Computed values

Within r²SCAN, YPd3Si (P4mm) is found to have a reflectance at 450 nm of 50 %, a reflectance at 550 nm of 55 %, a reflectance at 633 nm of 59 % and a reflectance at 650 nm of 62 %.

rhombohedral bismuth (R-3m) was studied in r2SCAN+rVV10, where its reflectance at 450 nm equals 81 %, its reflectance at 550 nm equals 80 %, its reflectance at 633 nm equals 76 % and its reflectance at 650 nm equals 75 %.